Simulation summary

W(CO)6 on the clean, siloxane-closed (0001) surface of α-quartz SiO2, intact molecule, surface coverage 0.70 nm^-2
functional: HSE06-D3//r2SCAN+rVV10
remark: not checked against measurements
Ead (negative values indicate attraction to the surface): -0.48 eV

HfCl4 adsorbed on AlN(0001), with OH on three in four of the top Al atoms and H2O on the rest, coverage 1.00 per nm², intact
functional: r2SCAN+rVV10
remark: not checked against measurements; the slab has an unscreened polarization field; the surface is metastable, as it has a lower form; at best metastable, as a reacted form is lower in r2SCAN+rVV10; a bond of the surface opens
Ead (negative values indicate attraction to the surface): -2.22 eV

atomic Cl coadsorbed with a pre-existing O adlayer (20.5 atoms nm⁻²) on Al-terminated RuAl(100), periodic surface cell of 1.07 square nanometres
functional: r2SCAN+rVV10//rev-vdW-DF2
remark: the same calculation in rev-vdW-DF2 missed its lab check on clean surfaces; the surface itself rearranges; the layer rearranges into a lower form than its reference; may include a further rebuilding of the surface
adsorption energy, with more negative values meaning stronger binding: -3.80 eV
ΔΔE_ads vs. clean surface (positive = weaker binding): 0.40 eV

AlH(CH3)2 on the Al-terminated (001) surface of θ-phase CuAl2
functional: RPBE//rev-vdW-DF2
remark: the same calculation in rev-vdW-DF2 missed its lab check
adsorption energy, with more negative values meaning stronger binding: -0.97 eV
formation energy relative to Al(s), CH4(g) and H2(g): 0.84 eV

F2 adsorbed on fluorinated α-Al2O3(0001), with 15.3 bridging F per nm², coverage 0.73 per nm², intact
functional: ωB97M-V//r2SCAN+rVV10
remark: not checked against measurements
Ead (negative values indicate attraction to the surface): -0.10 eV

OH/β-Si3N4(0001) with 6.0 NH2 and 6.0 NH per nm², intact molecule, surface coverage 0.67 nm^-2
functional: HSE06-D3//r2SCAN+rVV10
remark: not checked against measurements; the program warned about an electronic state; a self-trapped state could be lower; the gap nearly closes, so it's sensitive to the cell and method
Ead (negative values indicate attraction to the surface): -0.14 eV

C2H4 adsorbed on Cl-terminated Si(100)-(2×1) with one Cl per dimer atom, intact molecule, surface coverage 0.85 nm^-2
functional: ωB97M-V//r2SCAN+rVV10
remark: not checked against measurements; at best metastable, as a reacted form is lower in r2SCAN+rVV10
Ead (negative values indicate attraction to the surface): -0.18 eV

(2,4-dimethylpentadienyl)(ethylcyclopentadienyl)ruthenium adsorbed on hydroxylated monoclinic HfO2(-111), with 2.3 terminal OH and 2.3 bridging OH per nm², coverage 0.76 per nm², intact
functional: ωB97M-V//r2SCAN+rVV10
remark: not checked against measurements
Ead (negative values indicate attraction to the surface): -1.27 eV

TiCl3 adsorbate on γ-phase TiAl(110) with Al termination
functional: r2SCAN+rVV10//rev-vdW-DF2
remark: the same calculation in rev-vdW-DF2 missed its lab check; the energy of spin polarization is rev-vdW-DF2's; the slab's lower magnetic state isn't used
adsorption energy, with more negative values meaning stronger binding: -2.72 eV
formation energy relative to Ti(s), HCl(g) and H2(g): -5.76 eV

CO adsorbed on bare C54-TiSi2(001), coverage 0.64 per nm², intact
functional: RPBE
remark: not checked against measurements; the thin slab distorts; the surface is metastable, as it has a lower form
Ead (negative values indicate attraction to the surface): -1.37 eV

OH on clean Al(111), intact molecule, surface coverage 0.91 nm^-2
functional: RPBE
remark: the same calculation in r2SCAN+rVV10 missed its lab check
Ead (negative values indicate attraction to the surface): -3.49 eV

BCl3 adsorbed on TiN(111) with a full monolayer of NH at the next N lattice sites, intact molecule, surface coverage 1.08 nm^-2
functional: r2SCAN+rVV10
remark: not checked against measurements; an idealized termination
Ead (negative values indicate attraction to the surface): -1.02 eV

SiH2Cl2 on fluorinated monoclinic ZrO2(-111) with 18.0 F/nm², intact molecule, surface coverage 0.75 nm^-2
functional: HSE06-D3//r2SCAN+rVV10
remark: not checked against measurements; the surface is metastable, as it has a lower form
Ead (negative values indicate attraction to the surface): -0.55 eV

HCl on clean Cu(110), intact molecule, surface coverage 0.93 nm^-2
functional: r2SCAN+rVV10
remark: this method missed its lab check; at best metastable, as a reacted form is lower in r2SCAN+rVV10
Ead (negative values indicate attraction to the surface): -0.42 eV

acetylacetone (enol) adsorbed on 4H-SiC(0001), with one OH on each top Si atom, intact molecule, surface coverage 1.02 nm^-2
functional: rev-vdW-DF2//r2SCAN+rVV10
remark: not checked against measurements; an idealized termination
Ead (negative values indicate attraction to the surface): -0.53 eV

atomic I adsorbed on Si-terminated PtSi(011) (axes b < a < c) precovered with 6.3 Cl per nm², periodic surface cell of 1.58 square nanometres
functional: optB88-vdW//rev-vdW-DF2
remark: the same calculation in rev-vdW-DF2 missed its lab check on clean surfaces; the surface itself rearranges
adsorption energy, with more negative values meaning stronger binding: -1.68 eV
ΔΔE_ads vs. clean surface (positive = weaker binding): 1.04 eV

NH3(ads) on Mo(110) precovered with cyclopentadienyl (Cp) groups at 1.7 per nm², periodic surface cell of 1.75 square nanometres
functional: rev-vdW-DF2
remark: this method missed its lab check on clean surfaces
adsorption energy, with more negative values meaning stronger binding: -0.92 eV

surface-bound CH3CHCH2 on IrSi (011) in the b < a < c axis setting, Si-terminated
functional: optB88-vdW//rev-vdW-DF2
remark: the same calculation in rev-vdW-DF2 missed its lab check
adsorption energy, with more negative values meaning stronger binding: -1.09 eV
formation energy ΔEf with respect to gaseous CH4 and H2: 1.71 eV

Ta(NtBu)(NEt2)3 adsorbed on bare Ir(111), intact molecule, surface coverage 0.63 nm^-2
functional: vdW-DF2
remark: the same calculation in r2SCAN+rVV10 missed its lab check
Ead (negative values indicate attraction to the surface): -0.63 eV

Ta(NtBu)(NEt2)3 adsorbed on Ru(0001), with a quarter layer of O in hcp hollows (2×2), intact molecule, surface coverage 0.57 nm^-2
functional: r2SCAN+rVV10
remark: not checked against measurements
Ead (negative values indicate attraction to the surface): -2.50 eV

NH3 on Al/Ni-terminated NiAl(110)
functional: rev-vdW-DF2
remark: this method missed its lab check
adsorption energy, with more negative values meaning stronger binding: -0.88 eV

benzotriazole adsorbed on bare anatase TiO2(101), intact molecule, surface coverage 0.86 nm^-2
functional: ωB97M-V//r2SCAN+rVV10
Ead (negative values indicate attraction to the surface): -1.38 eV

SiH4 on Cl-precovered Rh(111) (6.0 Cl/nm²), periodic surface cell of 1.01 square nanometres
functional: optB88-vdW//rev-vdW-DF2
remark: the same calculation in rev-vdW-DF2 missed its lab check on clean surfaces; a pose with a barely broken bond is lower; an adsorbed state may be short-lived; it may split as it lands
adsorption energy, with more negative values meaning stronger binding: -1.28 eV

HCl/wz-ZnO(10-10), hydroxylated (terminal OH: 3.0 nm⁻², bridging OH: 3.0 nm⁻², H2O: 3.0 nm⁻²), intact molecule, surface coverage 0.75 nm^-2
functional: HSE06-D3//r2SCAN+rVV10
remark: not checked against measurements; at best metastable, as a reacted form is lower in r2SCAN+rVV10
Ead (negative values indicate attraction to the surface): -0.48 eV